First-principles data

1. orthorhombic MgCd2SnO4 (Imm2): r2SCAN+rVV10 median of the optical transition energies 4.151 eV
2. cubic CdHfF6 (Fm-3m): r2SCANh median of the optical transition energies 14.45 eV
3. rhombohedral carbon dioxide (CO2) (R-3m), pressurized to 1 GPa: mTASK median of the optical transition energies 11.50 eV
4. stannite-type CZSiS, +0.8% biaxial strain parallel to (110): r2SCAN median of the optical transition energies 6.051 eV, energy relative to the unstrained structure 1.038 meV per atom, avg. in-plane stress (+ = tension) 1.262 GPa
5. orthorhombic InWN3 (Pmc21), in the unit cell of YWN3: RS-DDH median of the optical transition energies 4.300 eV
6. trigonal Cd2Pb2Se3Te (P3m1): HSE06+BSE median of the optical transition energies 3.918 eV
7. hexagonal Na2TaVS4 (P-6m2): HSE06 (remark: doubtful: two programs disagree under PBEsol) median of the optical transition energies 4.093 eV
8. chalcopyrite MgSiAs2 (I-42d), -3% biaxial strain in the (100) plane: PBEsol median of the optical transition energies 3.940 eV, energy relative to the unstrained structure 12.37 meV per atom, avg. in-plane stress (+ = tension) -2.869 GPa
9. monoclinic Ca2ZrPbO6 (P21/c): PBEsol median of the optical transition energies 7.110 eV
10. monoclinic Pb2HgO2Cl2 (C2/m), +2.4% biaxial strain parallel to (010): rev-vdW-DF2 median of the optical transition energies 5.825 eV, energy relative to the unstrained structure 3.142 meV per atom, avg. in-plane stress (+ = tension) 1.088 GPa
11. monoclinic InGaAl4Sb4P2 (Cm): mTASK median of the optical transition energies 5.090 eV
12. rhombohedral SrBi2PbO6 (R3), in the unit cell of SrBi2TiO6: SCAN median of the optical transition energies 5.984 eV